Computed values

Crystal  Space group  Case  Theory  Result
AgGaSeTe  No. 9  ε_biax = +2.4% in the (001) plane  PBEsol  length of lattice vector a 8.824 Å; cell parameter along the b axis 8.824 Å; c-axis lattice parameter 7.048 Å; volumetric mass density 5.845 g/cm³; mean nearest-neighbor separation 2.538 Å; shortest Se–neighbor distance in the first coordination shell 2.448 Å
Li₃AuBr₄  No. 139  -  PBE  length of lattice vector a 5.471 Å; c-axis lattice parameter 12.10 Å; volumetric mass density 4.926 g/cm³; mean nearest-neighbor separation 2.740 Å
ordered Cd₀.₂Zn₀.₈Te  No. 119  uniaxially strained by +0.5% along [001]  LDA  length of lattice vector a 4.291 Å; c-axis lattice parameter 30.70 Å; volumetric mass density 5.945 g/cm³; mean nearest-neighbor separation 2.623 Å; shortest Te–neighbor distance in the first coordination shell 2.605 Å; distance from Te to its farthest first-shell neighbor 2.759 Å
BaSnHf₂O₆  No. 25  ε_biax = -0.8% in the (001) plane  r2SCAN  length of lattice vector a 4.111 Å; cell parameter along the b axis 8.219 Å; c-axis lattice parameter 4.194 Å; volumetric mass density 8.309 g/cm³; mean nearest-neighbor separation 2.144 Å; shortest O–neighbor distance in the first coordination shell 1.991 Å